Computed values

Co2Al3 (R-3m), (10-11) surface, 4.7 Å thin film
functional: PBEsol+DMFT
long-time d-shell moment in the paramagnet (maximum over sites): 1.349 μ_B
max. d-shell μ_inst: 1.740 μ_B
ratio of the quasiparticle effective mass to the band mass: 3.843